DFT results

hydroxylated α-Al2O3(0001), with 15.3 bridging OH per nm², reaction O-SiH2(NEt2)* + H2O → O-SiH2(OH)* + HNEt2 (co-reactant's ligand exchange; following O-H* + SiH2(NEt2)2 → O-SiH2(NEt2)* + HNEt2; the grafted Si is bonded to one O of the surface), 1.37 nm² cell; r²SCAN+rVV10 (remark: not checked against measurements); adsorption energy E<sub>ads</sub> of the reactant (negative = exothermic) -0.70 eV; reaction energy with reactants and products at infinite separation -0.36 eV; reaction energy from separated reactants to separated products at the most favorable site found -0.42 eV; reaction energy from isolated reactants to adsorbed products (before desorption) -0.99 eV; desorption energy of the gas-phase product 0.64 eV
InGaZnO<sub>4</sub> (amorphous, bare surface), reaction Si2Cl6 → SiCl3* + SiCl3* (dissociative adsorption; SiCl3 = trichlorosilyl), slab area 1.16 nm² per cell; r²SCAN+rVV10 (remark: not checked against measurements; one patch of a glass that a learned potential made); adsorption energy E<sub>ads</sub> of the reactant (negative = exothermic) -2.00 eV; relative energy of the product (non-interacting reactants taken as zero) -2.85 eV; reaction energy from the separated reactants to the product, at the best site found -3.33 eV
α-quartz SiO<sub>2</sub>(0001) surface with a coverage of 9.7 F per nm², etch step (*O)2SiF2 + F(g) → (*O)SiF3 + *O• (F• breaking the Si-O back bond, from the Si side), 1.44 nm^2 surface supercell; RPBE//r²SCAN+rVV10 (remark: not checked against measurements); E<sub>ads</sub> before reaction (negative = bound) -0.09 eV; energy change from the separated reactants to the product -0.53 eV; reaction energy from the separated reactants to the product, at the best site found -0.80 eV
H/Si(100)-(2×1) with H-Si-Si-H dimers, etch step (*Si)2(*SiH)CF + HF(g) → (*Si)2CHF + *SiHF (HF breaking the C-Si dimer bond; C in place of the reacting Si atom), supercell cross-section 1.18 nm²; HSE06-D3(BJ)//r²SCAN+rVV10 (remark: not checked against measurements); adsorption energy E<sub>ads</sub> before reaction (negative = exothermic) -0.33 eV